[ωB97M-V/C-PCM//B3LYP-D4] conversion of H₂O and InCl₂(PH₂)(H₂O) to PH₃ and InCl₂(OH)(H₂O) in an aqueous medium, 1 molar in pure water, molecules treated as undissociated, explicit solvent omitted (remark: checked against only a few measurements): free-energy change ΔG from reactants to products at 25 °C = 34.1 kJ mol⁻¹